Simulation summary

Within CCSD(T)//ωB97X-D3(BJ), the gas-phase dissociative ionization e⁻ + SiH(NHMe) → Si(NHMe)⁺ + H + 2 e⁻ (remark: not checked against measurements) is found to have a thermodynamic energy threshold E_thr at 0 K of 9.84 eV.